{"compound": "NiYSi3(131) surface", "space_group": "Cmmm", "method": "r2SCAN", "remark": "on (131), with the saddle 0.29 eV below the gas", "barrier to splitting gaseous H2 in r2SCAN [eV]": 0}